{"formula": "Al₆Cu₃Ir", "case": "(112̄0) surface slab, thickness ~8 Å, Co replacing the outermost Al atoms", "xc": "HISS", "near-Fermi-level density of states (DOS, window half-width ≈ 0.2 eV) [states/eV per atom]": 0.264, "spin polarisation in the vicinity of the Fermi level [%]": 1.18, "maximum local spin moment [Bohr magnetons]": 2.052}
{"formula": "Au3Sb2", "sg": "P-3m1", "case": "(10-11) surface, 9.5 Å film", "xc": "DFT (r2SCAN)", "near-Fermi-level density of states (DOS, window half-width ≈ 0.2 eV) [states/eV per atom]": 0.420}
{"formula": "V₂ZrHfS₈", "sg": "C2/m, no. 12", "case": "two-dimensional crystal, 1L nanosheet", "xc": "r²SCAN+D3(BJ)", "near-Fermi-level density of states (DOS, window half-width ≈ 0.2 eV) [states/eV per atom]": 0.307, "spin polarisation in the vicinity of the Fermi level [%]": 94.25, "maximum local spin moment [Bohr magnetons]": 1.202}
{"formula": "ZnNi₄(101̄1) surface", "sg": "R3̄m, no. 166", "case": "film 4.3 angstroms in thickness", "xc": "DFT (PBEsol)", "near-Fermi-level density of states (DOS, window half-width ≈ 0.2 eV) [states/eV per atom]": 1.662, "spin polarisation in the vicinity of the Fermi level [%]": -69.36, "maximum local spin moment [Bohr magnetons]": 0.781}
{"formula": "Sn₃Pt₇(100) surface", "sg": "C2/m, no. 12", "case": "film 15.2 angstroms in thickness", "xc": "N12", "near-Fermi-level density of states (DOS, window half-width ≈ 0.2 eV) [states/eV per atom]": 0.344}
{"formula": "SrMgLaIn", "case": "(110) film, about 14 Å thick, with Pb for the outermost In", "xc": "vdW-DF2", "near-Fermi-level density of states (DOS, window half-width ≈ 0.2 eV) [states/eV per atom]": 0.845}
{"formula": "Ga₂InN₂As", "sg": "P3m1, no. 156", "xc": "vdW-DF3-opt1", "near-Fermi-level density of states (DOS, window half-width ≈ 0.2 eV) [states/eV per atom]": 0.089}
{"formula": "Mo3N2", "sg": "R-3m", "case": "(10-11) surface, 9.8 Å film", "xc": "DFT (PBEsol)", "near-Fermi-level density of states (DOS, window half-width ≈ 0.2 eV) [states/eV per atom]": 0.619}